Simulation summary

## CaMnIrP2 [#119]
DFT (r2SCAN) results
elastic constant C11: 221 GPa
elastic constant C12: 55.5 GPa
elastic constant C13: 65.7 GPa
elastic constant C33: 172 GPa
elastic constant C44: 77.2 GPa
elastic constant C66: 42.0 GPa